Calculated properties

Sc2CoAl4Ge2 (I4/mmm) | HISS | density of electronic states g(E) within roughly 0.2 eV on either side of the Fermi level 0.181 states/eV per atom
L12 Ni3Ge, Pt_Ge defect, sublattice concentration 1/8 | HSE06 | ΔE_sub 2.22 eV
Cu3AsSe4 (I-42m), Sb substituting for Cu (site 2 of 2), 1 in 12 | PBEsol | ΔE_sub 1.01 eV
SrLaTi2O6 (I-42m) | HSEsol | density of electronic states g(E) within roughly 0.4 eV on either side of the Fermi level 0.239 states/eV per atom
LaYAgAl(110) (F-43m), film thickness 7.8 Å | PBEsol (remark: doubtful: the cell's symmetry or starting geometry may have kept it from a lower structure) | surface energy σ 0.98 J/m^2
K3FeO2 (P41212), S substituting for O, 1 in 8 | HSE06 | computed maximum bandgap in the neighbourhood of the Fermi energy 2.388 eV | computed HOMO-LUMO energy gap ΔEHL 2.388 eV | net spin magnetic moment per cell 12 μ_B | maximum site-projected spin moment 2.724 μ_B
Cu2PSe4(101) (I-42m), film thickness 14.5 Å | r2SCAN+SOC | density of electronic states g(E) within roughly 0.2 eV on either side of the Fermi level 0.824 states/eV per atom
beryllium monoxide (P42/mnm), Pt_Be defect, sublattice concentration 1/32 | HSE06 | cell length a 4.658 Å | c-axis lattice parameter 2.695 Å | ⟨d⟩ from the doped site to its 4 NNs 2.052 Å | volumetric strain based on volume per atom 3.310 %
wurtzite manganese monoselenide(10-10), film thickness 3.6 Å | r2SCAN+SOC (remark: not the ground state) | ionization potential 4.67 eV
CsMgBi(100) (P4/nmm), film thickness 5.0 Å | TM | ionization potential 2.55 eV
Ti3VC2Sb2 (P3m1) | HSE06 (remark: doubtful: it includes the strain energy of another functional's geometry) | ΔHf -0.71 eV per atom
H6NC2OCl (P21/m), P_C defect (next to 3 H), sublattice concentration 1/8 | rVV10 | computed maximum bandgap in the neighbourhood of the Fermi energy 2.856 eV | computed HOMO-LUMO energy gap ΔEHL 0.695 eV